| crystal | system | theory | remark | result |
|---|---|---|---|---|
| Rh(MeCp)(chd) adsorbed on Rh(211) precovered with 7.3 CO per nm² | 1.78 nm² cell, chd: 1,3-cyclohexadiene | optB88-vdW//rev-vdW-DF2 | the same calculation in rev-vdW-DF2 missed its lab check on clean surfaces | adsorption energy (negative if bound) -2.57 eV |
| TiCl4 adsorbed on Al-terminated Al3Ti(110) precovered with 17.1 H per nm² | A = 1.4 nm² | rev-vdW-DF2 | this method missed its lab check on clean surfaces; an adsorbed state may be short-lived; the search may have missed a lower arrangement of the layer | adsorption energy (negative if bound) -1.24 eV |
| WOCl3 on the Si-precovered (14.5 atoms nm⁻²), Si-terminated tetragonal WSi2(112) surface | A = 1.24 nm² | RPBE//rev-vdW-DF2 | the same calculation in rev-vdW-DF2 missed its lab check on clean surfaces; the surface itself rearranges; the layer rearranges into a lower form than its reference; the search may have missed a lower arrangement of the layer | adsorption energy (negative if bound) -1.18 eV |
| Si2H6 adsorbed on α-cristobalite SiO2(101) with 4.9 F per nm² | coverage 0.61 per nm², intact | r2SCAN+rVV10 | not checked against measurements | adsorption energy (negative if bound) -0.31 eV |
| HfCp(NMe2)3 adsorbed on fluorinated bixbyite Y2O3(111), with 3.1 bridging F per nm² | intact molecule, surface coverage 0.52 nm^-2 | rev-vdW-DF2//r2SCAN+rVV10 | not checked against measurements | adsorption energy (negative if bound) -1.39 eV |
| RuO4 on a GaN(0001) slab with OH on three out of four top Ga atoms and H2O on the others | intact molecule, surface coverage 0.95 nm^-2 | ωB97M-V//r2SCAN+rVV10 | not checked against measurements; the slab has an unscreened polarization field; the surface is metastable, as it has a lower form | adsorption energy (negative if bound) -0.39 eV |
| MoO2Br2 adsorbed on Si-terminated Mo3Si(110) precovered with 17.7 Mo per nm² | A = 1.35 nm² | rev-vdW-DF2 | this method missed its lab check on clean surfaces; it may split as it lands | adsorption energy (negative if bound) -7.54 eV |
| C2H6 on fluorinated anatase-phase TiO2(101) with terminal and bridging F densities of 5.2 and 5.2 nm⁻² | intact molecule, surface coverage 0.86 nm^-2 | ωB97M-V//r2SCAN+rVV10 | not checked against measurements | adsorption energy (negative if bound) -0.22 eV |
| HCHO adsorbed on Mo(110) already carrying 2.7 CH2CHCH2 adsorbates per square nanometre | A = 1.12 nm² | optB88-vdW//rev-vdW-DF2 | the same calculation in rev-vdW-DF2 missed its lab check on clean surfaces | adsorption energy (negative if bound) -2.19 eV; change in adsorption energy from the clean surface (positive if weaker) 0.14 eV |
| O3 adsorbed on β-Si3N4(10-10) with 4.5 NH2 and 4.5 NH per nm² | coverage 0.76 per nm², intact | RPBE-D3//r2SCAN+rVV10 | not checked against measurements; the gap nearly closes, so it's sensitive to the cell and method; at best metastable, as a reacted form is lower in r2SCAN+rVV10 | adsorption energy (negative if bound) -0.67 eV |
| C2H4 adsorbed on Al/Rh-terminated RhAl(110) precovered with 11.9 Al per nm² | 1.01 nm² cell | rev-vdW-DF2 | this method missed its lab check on clean surfaces | adsorption energy (negative if bound) -1.03 eV; change in adsorption energy from the clean surface (positive if weaker) 0.07 eV |
| TiF4 on F-covered, Si-terminated TiSi2(111) (C54 phase, F coverage 13.2 nm⁻²) | A = 1.36 nm² | r2SCAN+rVV10//rev-vdW-DF2 | the same calculation in rev-vdW-DF2 missed its lab check on clean surfaces; the surface itself rearranges; the layer rearranges into a lower form than its reference; an adsorbed state may be short-lived; the layer has a lower arrangement that the search missed; the search may have missed a lower arrangement of the layer; may include a further rebuilding of the surface; the layer is metastable | adsorption energy (negative if bound) -0.41 eV; change in adsorption energy from the clean surface (positive if weaker) -0.13 eV |
| CH3N(CH3)CH2CHCH2 adsorbed on the (010) surface of NiSi with mixed Ni/Si termination (lattice parameters b < a < c) | - | rev-vdW-DF2 | this method missed its lab check | adsorption energy (negative if bound) -2.88 eV; formation energy (against CH4(g), NH3(g) and H2(g)) 2.47 eV |
| atomic N adsorbed on AlN(10-10), with one F on each top Al and one H on each top N | coverage of 1.08 nm⁻² | r2SCAN+rVV10 | not checked against measurements; a bond of the surface opens | adsorption energy (negative if bound) -1.86 eV; adsorption energy (against half a free N2 molecule) 2.94 eV |
| TaCl5 adsorbed on Al-terminated Al3Ta(110) precovered with 17.9 Ta per nm² | A = 1.4 nm² | rev-vdW-DF2 | this method missed its lab check on clean surfaces; an adsorbed state may be short-lived; it may split as it lands | adsorption energy (negative if bound) -6.76 eV; change in adsorption energy from the clean surface (positive if weaker) -4.46 eV |
| SiHF3 adsorbed on Si-terminated HfSi(210) (axes b < c < a) | - | rev-vdW-DF2 | this method missed its lab check; some starts fell apart, so it may be short-lived | adsorption energy (negative if bound) -1.04 eV; formation energy (against HF(g), SiH4(g) and H2(g)) -4.95 eV |